Computed values

## Pt₅Ni₇ in #12
SevenNet-0 (machine-learned potential) results
lowest Γ-point phonon frequency excluding acoustic modes (imaginary reported as negative): 58.24 cm⁻¹

## CaMg₂Zn₉ in #12, (100)-oriented surface, t_film = 8.5 Å
optB88-vdW results
remark: doubtful: it includes the strain energy of another functional's geometry
surface energy: 1.4 J m⁻²